Computed values

According to r2SCAN meta-GGA, Sr$_3$Cu$_2$In$_3$ (C2/m) has a real dielectric function ε$_1$(633 nm) of -7.1 and an imaginary part of the dielectric function at 633 nm of 12.